Compound & System & Method & Remark & Initial-state In 1s core-level binding energy shift relative to the In average in the defect-free film [eV] & In 1s binding energy shift in the initial-state approximation, relative to the same atom without the defect [eV] \\
\hline
amorphous InGaZnO$_4$ & In atom (bonded to 6 O and 1 H; to 6 O without the defect; 2.25 Å from the defect) at an O vacancy holding one H (charge +1; as H on metal; the missing O was bonded to 1 In, 1 Ga and 2 Zn; nearest metals Ga at 2.0 Å, Zn at 2.2 Å, Zn at 2.4 Å, In at 3.0 Å and Ga at 3.1 Å) & r²SCAN & not checked against measurements; a learned potential made the glass; without the cell's charged background, about 0.2 eV higher per unit of positive charge; with the core hole its sign may differ & 0.23 & 0.20 \\